DFT results

diamond cubic elemental silicon (Fd-3m), interstitial Cu by DD-RSH-CAM → distance from the Cu atom to its nearest neighbour, Si (charge +1) 2.42 Å, distance from the Cu atom to its nearest neighbour, Si (charge 0) 2.42 Å
Si dangling bond with three Si back-bonds in the near-interface region of Si(001) covered by HfSiO4, 0.5 Å into the Si from interface 2, the lower (001) face of Si against HfSiO4, total charge +1, reaction: Si-H + H on an anion → bare Si + H2 by HSE06 (remark: one path at one site in one model; the H2 is bound to the site; the reactants have a lower arrangement; this method missed its lab check) → energy of the initial state relative to the neutral dangling bond alone, H2 in the gas and a hole at the valence edge of Si -1.34 eV
an interstitial O2 molecule in amorphous In-Ga-Zn oxide (In:Ga:Zn = 3:1:1), charge 0, as a triplet O2 molecule, with O bonded to no metal, and O bonded to no metal by r2SCAN (remark: a learned potential made the glass) → O-O bond length 1.213 Å, highest harmonic wavenumber of the defect's atoms, with the host held 1515 cm-1, mean Bader charge of that O -0.06 e
C at the coincidence interface of Cu(111) with Si-terminated 3C-SiC(111), one solute atom per 0.72 nm², matched at 13:9 surface cells, rotated by 13.9°, SiC strained by -1.4% and -1.4% by RPBE (remark: not checked against measurements; an idealized interface, with no sites tried inside the SiC) → segregation energy from an interstitial site in bulk Cu (negative if bound) (most stable site) -0.40 eV
substitutional Rh on the Ru site in amorphous Ru46W28N26, mean over sites by RPBE on r²SCAN geometries (remark: not checked against measurements; a learned potential made the glass; only 2 sites gave a value; sites were chosen for an easy hop of the host's atom) → binding energy to a neighbouring Ru vacancy (positive if they attract) 0.11 eV
amorphous Al2O3 on amorphous InGaZnO4, O vacancy with added N (charge +2; spin moment 1 μB; 2.5 Å into the amorphous Al2O3 from the interface; nearest its centre are N at 0.0 Å, O at 1.3 Å and Al at 1.9 Å) in a stack by PBEsol on HSE06 geometries (remark: atoms' shifts narrowly missed their lab check; one small model of the interface; includes a wider rearrangement of the stack; atoms move off their sites) → initial-state O 1s binding-energy shift caused by the defect (one atom 2.8 Å from the defect's centre) 0.44 eV, initial-state In 3d binding-energy shift caused by the defect (one atom 2.9 Å from the defect's centre) 0.72 eV, initial-state O 1s binding-energy shift caused by the defect (one atom 3.0 Å from the defect's centre) 0.55 eV, initial-state O 1s binding-energy shift caused by the defect (one atom 3.2 Å from the defect's centre, the lower in value of 2 sorts there) 0.70 eV, initial-state O 1s binding-energy shift caused by the defect (one atom 3.2 Å from the defect's centre, the higher in value of 2 sorts there) 1.18 eV, initial-state O 1s binding-energy shift caused by the defect (one atom 3.3 Å from the defect's centre) 0.41 eV
clean (110) facet of Mo, reaction MoO2(acac)2 → C10H13MoO6* + H* (by C-H scission; MoO2(acac)2 = bis(acetylacetonato)dioxomolybdenum) at a full inhibitor layer of acetic acid (bound by AcOH → C2H3O* + O* + ½ H2; 3.9 per nm²), 1.54 nm² cell, gas at 10 Pa by transition-state theory on r²SCAN+rVV10 (remark: not checked against measurements; with estimated vibrations) → log10 of the prefactor of the reaction from the adsorbed state in s⁻¹ (250 °C) 13.1, log10 of the rate constant of the reaction from the adsorbed state in s⁻¹ (250 °C) -21.5
GeSi3 (P-4m2), Ru on Ge's site, an ordered alloy by DD-RSH-CAM → distance from the Ru atom to its nearest neighbour, Si (charge 0) 2.29 Å, displacement of the Ru atom from the lattice site (charge 0) 0.04 Å
a-In–Ga–Zn–O with cation ratio In:Ga:Zn = 5:1:3, In atom (bonded to 5 O; to 6 O without the defect; 2.49 Å from the defect) at an O vacancy (charge 0; the missing O was bonded to 2 In, 1 Ga and 1 Zn; nearest metals Ga at 1.7 Å, Zn at 1.7 Å, In at 2.5 Å, In at 3.0 Å and Ga at 3.5 Å) by HSE06 on r²SCAN geometries (remark: such values missed their lab check, which had only other elements; a learned potential made the glass) → quadrupole coupling C_Q of ¹¹⁵In -161 MHz
gas-phase dissociative electron attachment e⁻ + LaMeCl2 → LaCl2⁻ + CH3 by ωB97M-V//ωB97X-D3(BJ) (remark: not checked against measurements) → thermochemical threshold energy at 0 K 1.59 eV
amorphous Al2O3 surface bearing 7.2 OH groups per nm², reaction OH* + Hthd → thd* + H2O (Hthd = 2,2,6,6-tetramethyl-3,5-heptanedione (enol)), 2.22 nm² cell by optB88-vdW//r²SCAN+rVV10 (remark: r2SCAN+rVV10 missed its lab check on barriers; one patch of a glass that a learned potential made; the slab has a lower form) → activation barrier (from the adsorbed state) 0.56 eV, transition-state energy (relative to the separated reactants) -1.07 eV
amorphous Si3N4 with 4.3 NH2 and 4.3 NH per nm², surface N atom (bonded to 3 Si; 3.6 Å below the adsorbate-free surface's top heavy atom) beside intact adsorbed BuNH2, coverage 0.86 per nm² by PBEsol ΔSCF on r²SCAN+rVV10 geometries (remark: its lab check passed, but had no case like this; one small patch, and a learned potential made the glass; the surface is metastable, as it has a lower form; a bond of the surface opens) → core-level N 1s binding energy (from the vacuum level of the adsorbate-free surface, calibrated to one measured line) 401.35 eV, core-level N 1s binding-energy shift (relative to the substrate's own line) 0.18 eV